Relaxed structures from a DFT study of interstitial C near the interface of Al2O3 on 4H-SiC(0001)

They can include metastable forms and reference structures, such as a clean host or a free molecule. Learned potentials proposed many of the starting structures, and made any amorphous part.

A periodic cell (Al50C76H4O81Si75, charge -2), relaxed in r2SCAN:
286
Lattice="11.0974 0 0 -0.4268 11.0892 0 0.2194 0.2714 24.2736" pbc="T T T"
C 8.198 0.752 0.138
C 10.354 3.067 0.207
C 7.33 3.697 0.229
C 4.301 4.405 0.152
C 6.504 6.625 0.19
C 0.474 8.179 0.161
C 5.615 9.574 0.231
C 0.05 0.079 0.296
C 5.196 1.458 0.286
C 2.242 2.28 0.335
C 3.483 7.484 0.279
C 8.698 8.878 0.275
C 2.657 10.31 0.253
C 1.321 5.212 0.387
C 9.481 5.946 0.423
Si 4.764 6.154 0.744
Si 6.509 0.216 0.796
Si 8.634 2.476 0.779
Si 5.614 3.21 0.813
Si 1.746 6.99 0.843
Si 6.913 8.363 0.798
Si 0.94 9.88 0.824
Si 3.494 0.927 0.861
Si 0.481 1.812 0.859
Si 7.746 5.411 0.876
Si 9.02 10.647 0.885
Si 2.664 3.999 0.972
Si 10.729 4.708 1.046
Si 9.946 7.67 0.961
Si 3.939 9.171 0.956
C 6.484 0.254 2.732
C 8.623 2.477 2.723
C 5.616 3.217 2.73
C 4.755 6.181 2.698
C 6.925 8.388 2.728
C 3.486 1.001 2.768
C 0.51 1.759 2.764
C 2.642 3.979 2.823
C 7.745 5.431 2.774
C 1.775 6.936 2.762
C 9.906 7.666 2.828
C 3.925 9.145 2.829
C 0.912 9.883 2.756
C 9.025 10.619 2.784
C 10.739 4.701 2.879
Si 1.779 0.507 3.386
Si 9.889 1.258 3.389
Si 6.91 1.983 3.35
Si 3.927 2.722 3.393
Si 0.94 3.457 3.425
Si 9.011 4.192 3.41
Si 6.025 4.945 3.36
Si 3.064 5.716 3.394
Si 0.085 6.444 3.438
Si 8.182 7.162 3.392
Si 5.208 7.897 3.372
Si 2.202 8.659 3.403
Si 10.316 9.4 3.411
Si 7.324 10.116 3.385
Si 4.354 10.869 3.401
C 1.78 0.499 5.296
C 9.888 1.258 5.302
C 6.903 1.99 5.272
C 3.923 2.725 5.295
C 0.952 3.442 5.29
C 9.02 4.206 5.301
C 6.018 4.949 5.262
C 3.053 5.7 5.301
C 0.074 6.429 5.318
C 8.172 7.169 5.292
C 5.198 7.899 5.289
C 2.199 8.642 5.309
C 10.311 9.391 5.311
C 7.322 10.118 5.295
C 4.345 10.868 5.3
Si 6.475 0.268 5.912
Si 3.487 1.002 5.913
Si 0.508 1.729 5.921
Si 8.598 2.487 5.923
Si 5.629 3.225 5.906
Si 2.646 3.959 5.914
Si 10.769 4.672 5.867
Si 7.716 5.445 5.884
Si 4.758 6.185 5.919
Si 1.77 6.922 5.942
Si 9.879 7.664 5.922
Si 6.897 8.398 5.93
Si 3.914 9.137 5.915
Si 0.921 9.866 5.936
Si 9.027 10.619 5.926
C 10.805 4.635 7.708
C 6.468 0.271 7.804
C 3.487 1.003 7.803
C 0.513 1.72 7.814
C 8.595 2.498 7.827
C 5.636 3.237 7.805
C 2.65 3.955 7.807
C 7.691 5.459 7.76
C 4.743 6.192 7.815
C 1.756 6.913 7.842
C 9.856 7.626 7.812
C 6.886 8.408 7.835
C 3.905 9.142 7.817
C 0.914 9.844 7.835
C 9.025 10.615 7.823
Si 9.454 5.808 8.238
Si 8.162 0.768 8.447
Si 5.197 1.514 8.422
Si 2.221 2.235 8.437
Si 10.325 2.957 8.418
Si 4.35 4.458 8.433
Si 1.362 5.175 8.44
Si 2.623 10.374 8.447
Si 10.745 11.086 8.444
Si 7.334 3.77 8.47
Si 6.442 6.69 8.461
Si 3.458 7.424 8.455
Si 0.447 8.111 8.492
Si 8.597 8.883 8.476
Si 5.608 9.643 8.462
C 9.769 5.562 9.945
C 8.134 0.82 10.346
C 5.199 1.546 10.297
C 10.345 2.907 10.319
C 4.372 4.463 10.333
C 2.63 10.408 10.347
C 10.752 11.075 10.338
C 2.239 2.245 10.354
C 7.332 3.844 10.41
C 1.473 5.154 10.364
C 6.316 6.754 10.356
C 3.404 7.455 10.354
C 0.452 8.136 10.42
C 8.561 8.985 10.377
C 5.584 9.673 10.368
C 9.089 6.384 10.759
Si 0.534 1.698 10.913
Si 8.589 2.546 10.914
Si 5.643 3.252 10.941
Si 10.909 4.588 10.911
Si 4.664 6.223 10.943
Si 9.003 10.707 10.946
Si 6.423 0.306 10.988
Si 3.521 1.039 10.96
Si 2.709 3.952 10.954
Si 1.738 6.894 10.993
Si 6.843 8.447 11.015
Si 3.884 9.163 10.964
Si 0.949 9.867 10.979
Si 7.517 5.619 11.167
Si 9.859 7.915 11.232
H 0.565 1.674 12.391
H 4.638 6.177 12.439
O 10.546 4.736 12.456
O 6.208 0.353 12.617
O 3.659 1.133 12.633
O 8.456 2.468 12.577
O 5.609 3.187 12.615
O 2.796 3.99 12.637
O 6.882 8.317 12.617
O 3.793 9.251 12.616
O 0.998 9.734 12.616
O 9.072 10.816 12.585
O 1.827 6.856 12.657
O 7.86 5.729 12.791
O 9.719 8.085 12.861
Al 4.289 10.821 13.5
Al 3.984 2.881 13.593
Al 9.358 4.194 13.66
Al 8.028 7.539 13.691
Al 2.029 8.54 13.694
Al 9.553 1.158 13.764
Al 6.901 2.391 13.787
Al 2.577 5.466 13.932
Al 10.042 9.557 13.902
O 10.353 2.719 14.125
O 10.464 11.232 14.472
O 7.962 1.082 14.634
O 7.75 3.801 14.598
O 2.759 10.171 14.604
O 5.122 1.952 14.657
O 3.932 4.414 14.74
O 2.904 7.147 14.719
O 2.061 1.73 14.826
O 0.46 8.888 14.816
O 8.532 9.058 14.755
O 1.264 4.62 14.928
Al 1.12 11.075 14.861
O 9.746 5.329 15.027
Al 0.736 2.864 15.054
O 5.213 10.446 15.121
O 7.574 6.887 15.326
Al 7.875 5.176 15.741
Al 6.705 11.208 15.82
Al 0.133 5.577 15.942
Al 3.884 9.651 16.086
Al 4.722 1.442 16.292
Al 4.437 4.445 16.436
Al 8.059 8.455 16.381
Al 2.896 7.24 16.485
O 11.021 2.475 16.634
O 1.011 6.951 16.591
O 0.64 10.726 16.615
O 6.227 4.401 16.716
Al 0.404 8.677 16.659
O 4.577 8.073 16.82
O 6.377 1.411 16.887
O 2.349 8.939 16.863
O 7.368 10.099 17
O 3.5 11.152 17.015
O 4.049 2.834 17.185
O 3.26 5.604 17.235
O 9.705 8.51 17.165
O 8.809 5.12 17.301
Al 0.288 1 17.518
O 0.294 4.802 17.581
Al 6.861 2.959 17.657
Al 9.976 3.652 17.702
O 8.533 2.604 17.929
O 7.204 7.551 17.852
Al 1.973 10.516 17.871
O 1.886 1.164 18.341
Al 1.838 5.292 18.349
Al 8.521 6.476 18.409
Al 5.404 7.847 18.422
O 10.148 0.286 18.503
O 0.621 9.024 18.593
Al 3.259 2.212 18.657
Al 7.161 10.362 18.785
Al 9.971 8.968 18.995
O 5.582 9.613 19.023
O 2.312 3.691 19.127
O 10.458 2.893 19.27
O 6.203 3.404 19.322
Al 9.199 1.525 19.397
O 9.778 7.197 19.411
O 2.614 10.081 19.43
O 4.57 1.176 19.548
O 5.483 6.28 19.506
O 7.402 0.892 19.567
O 1.647 6.5 19.637
O 3.767 7.95 19.618
Al 1.986 8.375 19.718
O 8.355 9.431 19.677
O 8.18 5.404 19.784
Al 4.234 10.432 19.847
Al 0.859 3.185 20.044
Al 6.531 5.001 20
Al 5.985 2.009 20.43
O 1.306 1.804 20.941
Al 9.394 6.239 20.936
Al 4.411 6.911 20.853
O 9.675 1.043 21.134
O 10.464 9.628 21.085
O 0.627 4.47 21.152
Al 1.475 6.091 21.45
Al 0.339 0.314 21.529
O 4.383 2.685 21.504
O 1.755 8.385 21.546
Al 8.595 9.211 21.473
O 3.4 5.615 21.592
O 4.351 10.28 21.622
O 8.235 7.4 21.657
O 5.679 7.827 21.749
Al 2.84 1.602 21.848
O 7.236 2.288 21.81
O 6.475 5.071 21.816
O 10.88 6.824 21.785
O 7.228 10.296 21.994
O 1.811 11.032 21.968
O 9.232 4.662 22.054
Al 8.365 0.868 22.369
Al 0.059 8.473 22.443
Al 6.846 6.762 22.512
Al 5.659 9.494 22.544
Al 7.676 3.895 22.552
Al 3.915 4.143 22.568
Al 2.804 9.697 22.594
Al 10.872 4.285 22.725
O 2.612 2.823 23.139
O 9.377 9.081 23.144
O 11.043 0.504 23.19
O 1.263 5.319 23.227
O 3.701 8.207 23.162
H 5.408 1.716 23.463
H 9.748 6.278 23.61

A periodic cell (Al50C76H4O81Si75, charge -1, net moment 1 μB), relaxed in r2SCAN:
286
Lattice="11.0974 0 0 -0.4268 11.0892 0 0.2194 0.2714 24.2736" pbc="T T T"
C 8.158 0.785 0.113
C 10.305 3.072 0.212
C 7.294 3.739 0.2
C 4.262 4.431 0.161
C 6.464 6.648 0.21
C 0.417 8.199 0.191
C 5.565 9.617 0.168
C 0.037 0.079 0.285
C 5.154 1.51 0.299
C 3.412 7.503 0.277
C 8.653 8.903 0.254
C 2.57 10.464 0.272
C 2.192 2.328 0.362
C 1.273 5.23 0.369
C 9.438 5.973 0.409
Si 6.462 0.257 0.792
Si 8.584 2.512 0.781
Si 5.587 3.265 0.831
Si 4.72 6.182 0.76
Si 6.869 8.392 0.785
Si 8.979 10.673 0.849
Si 0.437 1.832 0.871
Si 7.709 5.444 0.891
Si 1.683 7.012 0.859
Si 3.903 9.199 0.895
Si 0.853 9.888 0.873
Si 3.47 1.064 0.968
Si 2.618 4.05 0.989
Si 10.683 4.737 1.042
Si 9.893 7.693 0.977
C 6.444 0.298 2.708
C 8.575 2.522 2.706
C 5.58 3.273 2.731
C 4.713 6.226 2.695
C 6.882 8.438 2.702
C 8.999 10.668 2.742
C 3.45 1.06 2.806
C 0.468 1.806 2.76
C 2.596 4.029 2.829
C 7.706 5.476 2.772
C 1.727 6.971 2.761
C 9.858 7.708 2.827
C 3.869 9.206 2.765
C 0.892 9.926 2.76
C 10.692 4.745 2.867
Si 1.733 0.562 3.404
Si 9.845 1.307 3.38
Si 6.866 2.032 3.35
Si 3.891 2.792 3.418
Si 0.887 3.516 3.443
Si 8.966 4.239 3.413
Si 5.992 5.001 3.381
Si 3.023 5.765 3.407
Si 8.138 7.207 3.4
Si 5.162 7.949 3.354
Si 2.164 8.696 3.402
Si 10.277 9.443 3.406
Si 7.29 10.164 3.365
Si 4.319 10.914 3.401
Si 0.038 6.485 3.451
C 1.736 0.571 5.285
C 9.844 1.316 5.274
C 6.851 2.043 5.252
C 3.881 2.789 5.289
C 0.888 3.526 5.306
C 8.968 4.257 5.285
C 5.99 5.012 5.278
C 3.019 5.758 5.295
C 0.035 6.487 5.32
C 8.136 7.223 5.291
C 5.153 7.959 5.261
C 2.167 8.703 5.287
C 10.276 9.451 5.287
C 7.282 10.173 5.26
C 4.3 10.921 5.282
Si 6.431 0.32 5.897
Si 3.444 1.069 5.915
Si 0.46 1.805 5.918
Si 8.546 2.538 5.904
Si 5.583 3.286 5.913
Si 2.603 4.023 5.92
Si 10.68 4.753 5.91
Si 7.699 5.5 5.919
Si 4.72 6.244 5.933
Si 1.744 6.985 5.945
Si 9.849 7.725 5.925
Si 6.854 8.454 5.913
Si 3.877 9.195 5.913
Si 0.887 9.934 5.918
Si 8.986 10.678 5.898
C 6.421 0.326 7.775
C 3.439 1.083 7.792
C 0.461 1.814 7.789
C 8.532 2.544 7.783
C 5.58 3.3 7.798
C 2.598 4.029 7.78
C 10.659 4.753 7.76
C 7.703 5.515 7.799
C 4.715 6.253 7.824
C 1.741 6.986 7.825
C 9.852 7.737 7.8
C 6.851 8.462 7.799
C 3.874 9.208 7.798
C 0.887 9.938 7.792
C 8.98 10.683 7.772
Si 8.116 0.816 8.406
Si 5.152 1.573 8.414
Si 10.246 3.026 8.393
Si 1.272 5.232 8.392
Si 9.415 6.015 8.43
Si 8.561 8.957 8.431
Si 5.581 9.699 8.445
Si 2.594 10.449 8.421
Si 10.694 11.176 8.39
Si 2.168 2.325 8.465
Si 7.278 3.804 8.451
Si 4.283 4.521 8.459
Si 6.426 6.736 8.462
Si 3.439 7.494 8.476
Si 0.466 8.212 8.466
C 1.141 4.92 10.143
C 8.098 0.804 10.293
C 5.161 1.583 10.284
C 10.182 2.969 10.254
C 9.415 6.048 10.302
C 6.425 6.739 10.346
C 8.56 8.967 10.308
C 2.599 10.46 10.307
C 10.673 11.193 10.251
C 2.187 2.276 10.384
C 7.287 3.825 10.38
C 4.288 4.511 10.358
C 3.495 7.575 10.363
C 0.466 8.277 10.361
C 5.605 9.726 10.353
Si 3.471 1.073 10.935
Si 0.433 1.816 10.869
Si 8.518 2.51 10.858
Si 5.583 3.295 10.941
Si 10.581 4.687 10.857
Si 3.913 9.281 10.944
Si 0.862 10.034 10.888
Si 8.977 10.691 10.874
Si 6.415 0.354 10.953
Si 7.75 5.588 11.029
Si 4.705 6.258 10.968
Si 9.862 7.764 10.966
Si 6.859 8.457 10.989
Si 2.586 4.025 11.073
Si 1.84 7.318 11.225
C 1.738 5.595 11.316
H 0.38 1.761 12.345
O 10.495 4.619 12.447
O 8.454 2.414 12.531
H 4.696 6.226 12.455
O 0.832 10.146 12.544
O 9.069 10.777 12.519
O 6.303 0.477 12.604
O 3.666 1.102 12.598
O 5.614 3.131 12.628
O 9.745 7.972 12.624
O 6.904 8.341 12.592
O 3.812 9.518 12.593
O 7.97 5.759 12.662
O 2.84 3.713 12.762
O 1.889 7.666 12.78
Al 8.094 7.456 13.547
Al 2.05 9.167 13.48
Al 4.038 2.663 13.569
Al 9.335 4.114 13.637
Al 4.392 10.987 13.564
Al 9.521 1.106 13.723
Al 6.945 2.28 13.654
Al 10.071 9.555 13.681
Al 2.705 4.992 14.105
O 10.276 2.654 14.166
O 7.706 3.755 14.549
O 10.327 11.201 14.52
O 7.95 1.03 14.612
O 5.072 1.588 14.604
O 8.664 8.934 14.622
O 0.522 9.093 14.723
O 2.792 10.3 14.66
O 3.161 6.517 14.781
O 1.97 1.607 14.933
O 4.015 3.986 14.867
Al 0.955 11.033 14.944
O 1.254 4.398 15.019
O 9.755 5.231 15.016
Al 0.647 2.71 15.09
O 5.276 10.285 15.143
O 7.633 6.821 15.238
Al 7.941 5.12 15.691
Al 6.718 11.14 15.783
Al 0.144 5.452 15.923
Al 3.889 9.56 16.061
Al 8.155 8.374 16.224
Al 4.734 1.336 16.314
O 0.958 6.903 16.418
Al 2.865 7.052 16.378
Al 4.454 4.351 16.506
Al 0.402 8.626 16.521
O 10.938 2.36 16.685
O 0.571 10.661 16.692
O 6.247 4.371 16.799
O 4.539 7.947 16.827
O 2.329 8.828 16.761
O 6.417 1.365 16.887
O 7.417 10.011 16.933
O 9.736 8.451 17.115
O 3.549 11.035 17.08
O 4.101 2.721 17.236
O 8.884 5.026 17.29
O 3.25 5.474 17.343
Al 0.253 0.936 17.63
O 0.339 4.733 17.641
Al 6.861 2.921 17.701
O 7.31 7.425 17.717
Al 10.04 3.564 17.763
Al 1.954 10.391 17.843
O 8.535 2.611 18.123
Al 5.636 7.737 18.194
Al 8.647 6.429 18.339
O 1.886 1.061 18.399
Al 1.879 5.123 18.449
O 0.609 9.007 18.61
O 9.683 11.201 18.598
Al 3.29 2.084 18.653
Al 7.138 10.278 18.698
Al 9.923 9.029 18.942
O 5.567 9.435 18.896
O 10.644 2.598 19.248
O 2.373 3.525 19.248
O 2.713 9.942 19.341
Al 9.151 1.44 19.415
O 6.164 3.421 19.37
O 9.826 7.2 19.393
O 4.609 1.141 19.518
O 5.372 6.421 19.508
O 7.373 0.779 19.564
O 8.217 9.268 19.61
O 1.683 6.41 19.69
Al 4.321 10.423 19.66
O 8.143 5.467 19.751
Al 1.795 8.374 19.825
Al 6.481 5.079 19.935
Al 1.003 2.823 20.149
Al 5.932 2.009 20.462
O 3.39 8.088 20.604
Al 9.433 6.265 20.906
O 1.519 1.345 21.045
Al 4.441 6.856 21.048
O 10.222 9.667 20.97
O 9.618 1.143 21.21
O 0.663 4.178 21.195
Al 1.502 5.807 21.434
Al 8.521 9.163 21.402
O 4.517 10.292 21.428
O 1.379 9.055 21.509
Al 10.727 11.328 21.483
O 4.426 2.542 21.604
O 3.421 5.448 21.592
O 11.011 6.833 21.727
O 8.283 7.372 21.696
O 7.208 2.317 21.794
O 6.444 5.127 21.773
O 5.733 7.857 21.842
O 9.24 4.676 22.008
Al 3.032 9.307 22.027
O 7.268 10.338 21.959
Al 2.99 1.427 22.124
Al 8.259 0.919 22.384
Al 7.653 3.94 22.515
Al -0.014 8.522 22.509
Al 5.753 9.573 22.482
Al 3.937 4.051 22.611
Al 6.887 6.767 22.561
Al 10.83 4.207 22.737
O 2.755 10.946 23.019
O 0.381 0.339 23.135
O 3.524 8.03 23.122
O 9.347 9.133 23.115
O 2.593 2.813 23.158
O 1.221 5.258 23.214
H 5.353 1.774 23.48
H 9.708 6.297 23.596

A periodic cell (Al50C76H4O81Si75, charge -1, net moment 1 μB), relaxed in r2SCAN:
286
Lattice="11.0974 0 0 -0.4268 11.0892 0 0.2194 0.2714 24.2736" pbc="T T T"
C 8.172 0.798 0.112
C 10.32 3.079 0.217
C 7.309 3.747 0.206
C 4.274 4.438 0.163
C 6.479 6.656 0.216
C 0.429 8.207 0.197
C 5.579 9.629 0.167
C 0.05 0.092 0.283
C 5.168 1.518 0.298
C 3.425 7.511 0.262
C 8.67 8.914 0.257
C 2.579 10.476 0.268
C 2.205 2.336 0.364
C 1.286 5.236 0.368
C 9.454 5.981 0.416
Si 6.478 0.267 0.793
Si 8.601 2.522 0.787
Si 5.602 3.271 0.832
Si 4.734 6.19 0.757
Si 6.885 8.402 0.785
Si 0.452 1.841 0.88
Si 7.725 5.451 0.897
Si 1.697 7.018 0.857
Si 3.917 9.208 0.887
Si 0.865 9.899 0.873
Si 8.994 10.685 0.85
Si 3.484 1.072 0.967
Si 2.631 4.055 0.992
Si 10.698 4.743 1.046
Si 9.907 7.701 0.983
C 6.465 0.304 2.708
C 8.597 2.528 2.714
C 5.6 3.275 2.732
C 4.731 6.232 2.689
C 6.902 8.445 2.701
C 9.02 10.676 2.744
C 3.468 1.063 2.807
C 0.487 1.812 2.769
C 2.614 4.03 2.833
C 7.728 5.478 2.778
C 1.745 6.976 2.758
C 9.876 7.713 2.832
C 3.885 9.211 2.756
C 0.908 9.933 2.761
C 10.712 4.748 2.872
Si 5.18 7.956 3.347
Si 1.752 0.566 3.41
Si 9.866 1.312 3.391
Si 6.89 2.036 3.355
Si 3.912 2.794 3.419
Si 8.991 4.243 3.429
Si 6.012 5.003 3.378
Si 3.042 5.768 3.401
Si 8.155 7.211 3.402
Si 2.182 8.702 3.398
Si 10.295 9.448 3.412
Si 7.313 10.171 3.367
Si 4.34 10.917 3.399
Si 0.905 3.52 3.456
Si 0.056 6.486 3.455
C 1.758 0.571 5.295
C 9.87 1.317 5.287
C 6.886 2.044 5.258
C 3.909 2.784 5.29
C 0.911 3.526 5.325
C 9.003 4.26 5.309
C 6.013 5.01 5.27
C 3.041 5.759 5.283
C 0.055 6.485 5.323
C 8.154 7.223 5.29
C 5.175 7.963 5.251
C 2.188 8.707 5.281
C 10.298 9.451 5.294
C 7.311 10.178 5.261
C 4.328 10.919 5.28
Si 6.461 0.321 5.901
Si 3.473 1.061 5.915
Si 0.481 1.802 5.936
Si 8.58 2.539 5.928
Si 5.617 3.282 5.909
Si 2.633 4.023 5.913
Si 7.719 5.498 5.922
Si 4.742 6.247 5.913
Si 1.764 6.987 5.931
Si 9.866 7.721 5.927
Si 6.876 8.46 5.907
Si 3.898 9.194 5.912
Si 0.909 9.932 5.927
Si 9.014 10.679 5.914
Si 10.715 4.759 5.95
C 6.454 0.325 7.778
C 3.473 1.064 7.792
C 0.487 1.804 7.816
C 8.58 2.542 7.813
C 5.626 3.287 7.79
C 2.649 4.016 7.773
C 10.713 4.763 7.832
C 7.718 5.508 7.795
C 4.739 6.254 7.791
C 1.761 6.981 7.793
C 9.865 7.725 7.796
C 6.871 8.472 7.784
C 3.893 9.2 7.799
C 0.912 9.924 7.804
C 9.015 10.682 7.794
Si 8.148 0.811 8.432
Si 5.185 1.564 8.413
Si 2.207 2.307 8.429
Si 4.351 4.521 8.419
Si 1.364 5.237 8.41
Si 9.415 6.012 8.447
Si 6.442 6.751 8.436
Si 8.581 8.95 8.431
Si 5.595 9.699 8.444
Si 2.614 10.433 8.442
Si 10.734 11.156 8.433
Si 10.29 3.03 8.453
Si 7.32 3.797 8.471
Si 3.455 7.48 8.469
Si 0.48 8.19 8.456
C 1.64 5.247 10.198
C 8.124 0.79 10.32
C 5.185 1.575 10.287
C 2.225 2.302 10.333
C 10.251 2.974 10.328
C 4.42 4.509 10.308
C 9.317 6.053 10.293
C 6.409 6.789 10.295
C 0.476 8.181 10.346
C 8.574 8.957 10.299
C 5.583 9.725 10.344
C 2.611 10.448 10.343
C 10.741 11.148 10.316
C 7.341 3.811 10.402
C 3.457 7.523 10.359
Si 3.491 1.079 10.936
Si 0.502 1.803 10.897
Si 5.656 3.283 10.918
Si 2.743 4.009 10.892
Si 4.741 6.282 10.921
Si 9.009 10.659 10.884
Si 6.418 0.335 10.967
Si 8.552 2.487 10.953
Si 1.735 6.922 11.048
Si 9.849 7.719 10.96
Si 6.856 8.495 10.98
Si 3.893 9.214 10.956
Si 0.912 9.896 10.95
Si 10.273 4.681 11.104
Si 7.66 5.629 11.067
C 0.708 5.426 11.362
H 0.569 1.743 12.369
O 9.46 4.492 12.436
H 4.733 6.218 12.412
O 9.101 10.672 12.522
O 6.211 0.458 12.631
O 3.621 1.183 12.614
O 8.394 2.182 12.602
O 5.631 3.172 12.598
O 2.86 4.05 12.589
O 7.549 6.013 12.637
O 9.71 7.885 12.622
O 6.87 8.545 12.587
O 3.798 9.368 12.615
O 0.919 9.722 12.607
O 2.142 7.034 12.69
Al 4.04 2.922 13.518
Al 7.968 7.518 13.532
Al 4.261 10.918 13.509
Al 9.533 0.941 13.732
Al 6.852 2.147 13.672
Al 2.124 8.562 13.674
Al 10.155 9.389 13.679
Al 9.262 3.818 13.937
Al 2.638 5.498 13.886
O 10.392 2.498 14.12
O 10.443 11.058 14.438
O 5.065 1.826 14.595
O 8.666 8.914 14.632
O 2.738 10.144 14.635
O 7.973 0.948 14.664
O 7.644 3.647 14.669
O 3.958 4.378 14.728
O 2.97 7.09 14.815
O 0.512 8.782 14.772
O 2.023 1.606 14.92
O 1.287 4.542 14.897
Al 1.062 10.98 14.855
Al 0.751 2.772 15.06
O 9.766 5.05 15.141
O 5.17 10.425 15.166
O 7.629 6.812 15.264
Al 7.853 5.112 15.751
Al 6.677 11.146 15.835
Al 0.175 5.455 15.958
Al 3.834 9.592 16.086
Al 4.702 1.359 16.246
Al 8.15 8.367 16.236
Al 4.417 4.399 16.421
Al 2.848 7.157 16.539
O 10.96 2.398 16.633
O 0.967 6.878 16.612
Al 0.378 8.609 16.593
O 0.576 10.643 16.628
O 6.203 4.401 16.771
O 6.362 1.383 16.896
O 4.534 8.004 16.887
O 2.311 8.871 16.889
O 7.369 9.995 16.951
O 4.028 2.771 17.124
O 3.474 11.099 17.057
O 9.71 8.455 17.155
O 8.816 5.043 17.349
O 3.242 5.52 17.297
Al 0.224 0.926 17.525
O 0.337 4.703 17.631
Al 6.837 2.945 17.676
Al 10.011 3.579 17.732
O 7.29 7.442 17.747
Al 1.911 10.439 17.866
O 8.516 2.596 18.048
Al 5.634 7.781 18.248
O 1.825 1.106 18.361
Al 1.861 5.165 18.426
Al 8.624 6.456 18.379
O 9.657 11.241 18.542
Al 3.261 2.115 18.575
O 0.578 9.055 18.636
Al 7.125 10.307 18.718
O 5.548 9.484 18.928
Al 9.902 9.047 18.977
O 10.589 2.665 19.247
O 2.364 3.555 19.206
Al 9.145 1.474 19.389
O 6.162 3.456 19.351
O 9.82 7.218 19.421
O 2.67 10.031 19.384
O 4.59 1.197 19.476
O 5.356 6.453 19.536
O 7.363 0.817 19.563
O 8.201 9.294 19.627
O 1.688 6.44 19.686
Al 4.297 10.479 19.671
O 8.124 5.504 19.796
Al 1.784 8.42 19.836
Al 6.464 5.107 19.954
Al 0.986 2.844 20.104
Al 5.92 2.046 20.448
O 3.398 8.142 20.58
Al 9.432 6.28 20.933
O 1.509 1.373 21.024
O 10.218 9.698 20.956
Al 4.423 6.901 21.078
O 9.616 1.162 21.192
O 0.677 4.187 21.186
Al 1.502 5.818 21.431
Al 8.527 9.189 21.42
O 4.52 10.341 21.435
Al 11.152 0.267 21.48
O 1.376 9.067 21.524
O 4.423 2.565 21.597
O 3.417 5.477 21.6
O 11.019 6.846 21.735
O 8.29 7.398 21.722
O 7.205 2.345 21.787
O 6.437 5.145 21.792
O 5.739 7.889 21.848
O 9.252 4.689 22.02
Al 3.032 9.345 22.027
O 7.276 10.366 21.963
Al 2.975 1.453 22.111
Al 8.263 0.951 22.376
Al 7.658 3.96 22.52
Al -0.004 8.526 22.527
Al 5.76 9.607 22.481
Al 3.94 4.071 22.611
Al 6.886 6.789 22.569
Al 10.847 4.204 22.735
O 2.746 10.971 23.013
O 0.39 0.381 23.131
O 3.526 8.042 23.102
O 9.37 9.162 23.117
O 2.596 2.83 23.16
O 1.229 5.263 23.214
H 5.363 1.78 23.479
H 9.726 6.3 23.603
